Crystal  Symmetry  Case  Theory  Remark  Highest phonon wavenumber at q = 0 (without LO–TO splitting) [cm-1]
BaCuP  P-6m2  -  AM05  without LO-TO splitting  261
TaWSe₂Te₂  P3m1  -  rVV10  without LO-TO splitting  249
CMo2  P-3m1  -  HSE06  without LO-TO splitting  631
MoPt₃  Pmmn  +0.8% biaxial strain in the (100) plane  r2SCAN  without LO-TO splitting  196